TiReFeCo(110) slab (#99), 8.3 Å film
functional: DFT-LDA
DOS within ~0.2 eV of EF: 1.390 states/eV per atom
near-EF spin polarization: -7.12 %
largest local magnetic moment (spin contribution): 0.857 μ_B

Fe₂SSe (#99), isolated sheet, 2 layers
functional: rev-vdW-DF2
remark: doubtful
DOS within ~0.2 eV of EF: 0.622 states/eV per atom

B1 YS(001) slab, 11.1 Å film
functional: r2SCAN+rVV10
DOS within ~0.2 eV of EF: 0.495 states/eV per atom

NiAs-type NiTe(101̄0) slab, 3.4 Å film
functional: DFT (PBEsol)
DOS within ~0.2 eV of EF: 0.688 states/eV per atom

ZrTiGe₂(010) slab (#38), 7.7 Å film
functional: DFT (r2SCAN)
DOS within ~0.2 eV of EF: 0.697 states/eV per atom

Hf₃ZrN₄(010) slab (#12), 8.0 Å film
functional: DFT (PBEsol)
DOS within ~0.2 eV of EF: 0.571 states/eV per atom

Ag₂In(112̄0) slab (#160), 9.1 Å film
functional: revPBE+D3(BJ)
remark: doubtful
DOS within ~0.2 eV of EF: 0.347 states/eV per atom

TiVC₂(101̄0) slab (#166), 5.2 Å film
functional: DFT (PBE)
DOS within ~0.2 eV of EF: 0.595 states/eV per atom